According to r2SCAN, Mg₂BeCd₃Se₆ (P3m1, No. 156) has a formation energy of -0.96 eV/atom.
According to PBEsol+D3, Ga₃AlNAs₃ (Pmm2, No. 25) (remark: doubtful: it includes the strain energy of another functional's geometry) has a formation energy of -0.30 eV/atom.
According to PBEsol, ScHfSb (P4/nmm, No. 129) has a formation energy of -0.71 eV/atom.
According to RPA@PBEsol, TiCoCu (P4/nmm, No. 129) (remark: doubtful: it includes the strain energy of another functional's geometry) has a formation energy of -0.15 eV/atom.
At the HSE06 level, YCuSi (P6₃/mmc, No. 194) shows a formation energy of -0.75 eV/atom.
At the HSE06 level, Sc5Ta4S (I4/mmm) shows a formation energy of -0.36 eV/atom.
At the AM05 level, CrOsCo₄Al₂ (R3̄m, No. 166) (remark: doubtful: it includes the strain energy of another functional's geometry) shows a formation energy of -0.13 eV/atom.
At the SCAN level, Ca₅MgTe₅S (Cm, No. 8) (remark: doubtful: it includes the strain energy of another functional's geometry) shows a formation energy of -1.74 eV/atom.
At the mBEEF level, InYAl (P6̄2m, No. 189) (remark: doubtful: it includes the strain energy of another functional's geometry) shows a formation energy of -0.49 eV/atom.
According to PBEsol+D3, CdZn₃S₂Se₂ (Cmm2, No. 35) (remark: doubtful: it includes the strain energy of another functional's geometry) has a formation energy of -0.71 eV/atom.
At the r²SCAN+rVV10 level, Cr₂PtB₂ (Immm, No. 71) (remark: not the ground state; doubtful: it includes the strain energy of another functional's geometry) shows a formation energy of -0.11 eV/atom.
According to LDA, CsAuS₂O₈ (P1̄, No. 2) (remark: doubtful: it includes the strain energy of another functional's geometry) has a formation energy of -1.56 eV/atom.
At the SCAN+rVV10 level, ScAuSe₂ (R3̄m, No. 166) (remark: doubtful: it includes the strain energy of another functional's geometry) shows a formation energy of -0.91 eV/atom.
At the RPA@r²SCAN level, GaBNP (Cmm2, No. 35) (remark: doubtful: it includes the strain energy of another functional's geometry) shows a formation energy of -0.21 eV/atom.
According to HSE06, Hf₃Sn₂O₁₀ (R3̄m, No. 166) (remark: doubtful: it includes the strain energy of another functional's geometry) has a formation energy of -2.77 eV/atom.
At the r²SCAN-L level, PtCu6Tl (P-6m2) (remark: doubtful: it includes the strain energy of another functional's geometry) shows a formation energy of 0.06 eV/atom.